the aqueous cleavage of the Ti-O bond of Ti(OH)3-OTi(OH)3 (a cluster model of TiO2) by H3PO4, 4 further explicit waters, etchant at 1 mol/L, a path on which the metal first binds the new group by PBE0-D3(BJ)/SMD//B3LYP-D4 (remark: this method missed its lab check; the change with temperature is unreliable; a lower path may exist; the metal has fewer neighbors than in many solids, so may react far more easily than its film; the metal may hold too few waters; ωB97M-V's barriers on metals are below measured ones; forms with a further bridge, which can be much lower, were left out) → log10 of the Eyring rate constant per bond (s⁻¹) at 80 °C and 1 M etchant 5.5, log10 of the Eyring rate constant per bond (s⁻¹) at 160 °C and 1 M etchant 6.1